When GdCo2Ge2 (space group I4/mmm) is calculated with PET-OMat-S (machine-learned potential) (remark: not the ground state; without LO-TO splitting), the highest phonon wavenumber at q = 0 (without LO–TO splitting) is 289 cm-1.

We ran DFT (PBEsol) on orthorhombic ordered Mg0.4Zn0.6O (space group No. 44) ((001) biaxial strain, ε = -4.5%) and found that its theoretical E_g (direct) is 1.478 eV. Experiment gives Mg0.4Zn0.6O (alloy, wurtzite, P63mc) an optical gap of 4.35 eV (film, 298 K, direct-gap plot, excitonic edge, barrier layer, optical transmittance).

We ran r2SCAN+rVV10 on cubic LiZrCoPb (space group No. 216) and found that its average volume per atom is 16 Å3/atom.

When trigonal ZrSnSe2Te2 (space group No. 164) is calculated with vdW-DF3-opt1 (remark: doubtful: it includes the strain energy of another functional's geometry), the ΔH_f is -0.7 eV atom⁻¹.

We ran MACE-MPA-0 (machine-learned potential) on Ta5Mo2 (space group C2/m) (remark: without LO-TO splitting) and found that its highest phonon wavenumber at q = 0 (without LO–TO splitting) is 205 cm-1.

When monoclinic Sn2SeSO10 (space group No. 5) (pressure: 4.5 GPa) is calculated with HSE06 hybrid DFT, the unit-cell parameter a is 6.838 Å, the lattice constant b is 8.324 Å, the lattice parameter c is 7.024 Å, the density ρ is 4.634 g/cm³, the average distance from each atom to its closest neighbor is 1.649 Å and the d_min(O–first shell) is 1.460 Å.

We ran DFT (PBEsol) on tetragonal FeMo (space group No. 129) (remark: not the ground state) and found that its density of states within about 0.2 eV of the Fermi energy is 1.021 states/eV per atom, its mean carrier speed at the Fermi energy is 2.875 10⁵ m/s, its spin polarization near the Fermi level is 21.30 % and its highest spin magnetic moment among all atomic sites is 2.005 μ_B.

We ran optB88-vdW on tetragonal Sr2Pd4As3Pb (space group No. 115) (remark: doubtful: it includes the strain energy of another functional's geometry) and found that its ΔH_f is -0.7 eV atom⁻¹.